Calculated properties

* atomic O adsorbed on Ir(111) precovered with 1.9 (MeCp) per nm², supercell area of 1.61 nm²: rev-vdW-DF2 shortest O–Ir bond length between adsorbate and surface 2.07 Å